Simulation summary

Al3Co2Fe2Si [P4/mmm] was studied in PBEsol+DMFT, where its largest lasting moment of a d shell in the paramagnet equals 0.416 μB, its largest instantaneous moment of a d shell equals 1.655 μB and its mass enhancement of the quasiparticles equals 1.521. Within r2SCAN meta-GGA, PtLa [P63/mmc] is found to have a volume of 26.6 Å³ per atom. Within GGA-PBEsol, AuAgEu2As2 [P-6m2] (uniaxial [1-100] strain of +3%, laterally clamped) is found to have a mean distance to the nearest neighbour of 2.807 Å, a shortest distance from Eu to its first shell of neighbours of 3.230 Å and a longest distance from Eu to its first shell of neighbours of 3.319 Å. Cu3Ag2Ru [P3m1] was studied in r2SCAN-L, where its net magnetic moment equals 0.14 μB per atom. Within PET-MAD-S 1.6 (machine-learned potential), B7N4P3 [I-4m2] (remark: without LO-TO splitting) is found to have a highest zone-center phonon frequency of 1083 cm⁻¹. Within HLE17, HgZn5S5Se [P3m1] is found to have a mean electron effective mass of 0.26 electron masses. Within rigid-ion Morse (force field), Zr4Sr3BaO12 [P-42m] ((001) biaxial strain, ε = +1%) is found to have a volume of 14.6 Å³ per atom. Within HSE06 hybrid DFT, Zr2VTaSe8 [P-1] (remark: doubtful: it includes the strain energy of another functional's geometry) is found to have a formation energy of -1.24 eV per atom.